- adsorbate-free MgO(100), ligand transfer O* + Htfac → O-H* + tfac* (tfac = trifluoroacetylacetonate), which hands tfac to a top Mg atom (originally bonded to 5 O), A = 1.41 nm² per surface cell: r2SCAN+rVV10 length of the newly formed O-Mg bond in the product 2.23 angstrom, length of the newly formed H-O bond in the product 0.99 angstrom